{"compound": "bare Cu(100) surface", "system": "ordered monolayer of the phosphonic acid C8H19O3P (R-PO(OH)2 → RPO3H* + ½ H2, R = octyl), 2-molecule cell, 5.26 molecules/nm²", "method": "BEEF-vdW on rev-vdW-DF2 geometries", "remark": "not checked against measurements; a proton has passed between the heads, so the equation gives their average form", "reaction energy per molecule relative to the uncoated surface and gas-phase molecules (negative = favorable) [eV]": -1.65}
{"compound": "bare m-HfO2(-111) surface", "system": "ordered monolayer of the thiol C6H5F9S (R-SH → RS* + H*, R = 1H,1H,2H,2H-perfluorohexyl, H* on a surface anion), 1-molecule cell, 2.29 molecules/nm²", "method": "BEEF-vdW on rev-vdW-DF2 geometries", "remark": "not checked against measurements", "reaction energy per molecule relative to the uncoated surface and gas-phase molecules (negative = favorable) [eV]": -1.56}
{"compound": "α-Al2O3 (surface orientation (0001), no adsorbates)", "system": "ordered monolayer of the thiol C11H25NS (R-SH → RS* + H*, R = 11-aminoundecyl, H* on a surface anion), 1-molecule cell, 5.11 molecules/nm²", "method": "r2SCAN+rVV10 on rev-vdW-DF2 geometries", "remark": "not checked against measurements", "reaction energy per molecule relative to the uncoated surface and gas-phase molecules (negative = favorable) [eV]": -2.42}
{"compound": "bare anatase TiO2(101) slab", "system": "ordered monolayer of the phosphonic acid C18H39O3P (R-PO(OH)2 → RPO3H* + H*, R = octadecyl, H* on a surface anion), 2-molecule cell, 3.45 molecules/nm²", "method": "rev-vdW-DF2", "remark": "not checked against measurements", "reaction energy per molecule relative to the uncoated surface and gas-phase molecules (negative = favorable) [eV]": -3.59, "reaction energy per unit area relative to the uncoated surface and gas-phase molecules (negative = favorable) [eV/nm²]": -12.4}
{"compound": "β-Si3N4(0001) with 6.0 OH and 6.0 NH per nm²", "system": "ordered monolayer of the silanetriol C11H26O4Si (O-H* + R-Si(OH)3 → O-Si(OH)2R* + H2O, R = 11-hydroxyundecyl), 2 molecules per nm², 1 per cell", "method": "BEEF-vdW on rev-vdW-DF2 geometries", "remark": "not checked against measurements; the silanes aren't cross-linked", "reaction energy per molecule relative to the uncoated surface and gas-phase molecules (negative = favorable) [eV]": -1.38}
{"compound": "bare TiN(100)", "system": "ordered monolayer of the amine C18H39N (R-NH2 → RNH2*, R = octadecyl), 3.74 molecules per nm², 1 per cell", "method": "BEEF-vdW on rev-vdW-DF2 geometries", "remark": "not checked against measurements", "reaction energy per molecule relative to the uncoated surface and gas-phase molecules (negative = favorable) [eV]": -1.65, "Φ_bare [eV]": 3.15}
{"compound": "bare Ru(0001) surface", "system": "ordered monolayer of the thiol C6H6S (R-SH → RS* + ½ H2, R = phenyl), 2-molecule cell, 3.97 molecules/nm²", "method": "r2SCAN+rVV10 on rev-vdW-DF2 geometries", "remark": "not checked against measurements", "reaction energy per molecule relative to the uncoated surface and gas-phase molecules (negative = favorable) [eV]": -2.65, "Φ_bare [eV]": 5.18}
{"compound": "bare W(110) surface", "system": "ordered monolayer of the alkyne C12H5F17 (R-C≡CH → RCC* + ½ H2, R = 1H,1H,2H,2H-perfluorodecyl), 1-molecule cell, 3.54 molecules/nm²", "method": "r2SCAN+rVV10 on rev-vdW-DF2 geometries", "remark": "not checked against measurements", "reaction energy per molecule relative to the uncoated surface and gas-phase molecules (negative = favorable) [eV]": -5.09, "Φ_bare [eV]": 5.01}